Calculated properties

When a (10-10) surface slab of Ca3MnGa3Ge2 (approximately 12 Å thick, indexed in the unit cell of the ordered structure) is calculated with HSE06, the magnetic moment is 0.45 μB/atom. We ran r2SCAN+SOC on the (11-20) surface plane of Hf4SnC2Se in P-6m2 (8.4 Å thick film) (remark: doubtful: it includes the strain energy of another functional's geometry) and found that its surface formation energy is 2.11 J m⁻². When the (001) surface of Ag2SeO4 in Fddd (15.7 Å film) is calculated with PBEsol, the electron affinity χ is 5.75 eV. When SnS2 (P-3m1) is measured, the density is 4.5 g/cm³ (288 to 298 K). When SnS2 (stannic sulfide) in Fd-3m is calculated with r2SCAN, the unit-cell parameter a is 10.43 angstrom, the ρ_calc is 4.279 g cm⁻³, the mean nearest-neighbour distance is 2.577 angstrom and the mean interatomic distance between tin and its 6 nearest neighbouring atoms is 2.577 angstrom. When K3LaF6 in C2/m is calculated with PBEsol, the conduction-band effective mass is 0.60 m₀. We ran PET-MAD-S 1.6 (machine-learned potential) on ordered AuCu2Mg0.5Zn0.5 in C222 and found that its bulk modulus K is 117 GPa. When CaAuZn2Ge in I4mm is calculated with optB86b-vdW, the mean density of states in a window of roughly ±0.4 eV centred on EF is 0.334 states/eV per atom. We ran PBEsol on the (100) surface plane of RbCl2 in I4/mmm (4.5 Å thick film) and found that its electron affinity χ is 3.84 eV. When a Ti atom occupying a Sc lattice site (TiSc) in Sc2Ir6B in Fm-3m (on 1 of 8 sublattice sites) is calculated with PBEsol, the energy of substitution is -0.03 eV. When a Ta atom occupying a Nb lattice site (TaNb) (next to 12 Al) in Ti3Nb3Al10 in Cmmm (on 1 of 6 sublattice sites) is calculated with PBEsol, the energy of substitution is 0.43 eV. When the (010) surface of CuZnGaSe3 in Cm (5.9 Å film) is calculated with LDA (remark: doubtful: it includes the strain energy of another functional's geometry), the surface formation energy is 0.59 J m⁻². When a Pb atom occupying a Si lattice site (PbSi) in thortveitite-type YPS (on 1 of 6 sublattice sites) is calculated with PET-OMat-S (machine-learned potential), the energy of substitution is 7.64 eV.